Computed values

Li<sub>2</sub>CO<sub>3</sub> in No. 12 | PBE+D3 | ΔE<sub>f</sub> -1.91 eV atom⁻¹ [experiment: Li2CO3 (C2/c): formation enthalpy = -1215.9 kJ/mol (298 K)]
WPbSi<sub>2</sub>O<sub>8</sub> in No. 6 | DFT (PBE) | ΔE<sub>f</sub> -2.01 eV atom⁻¹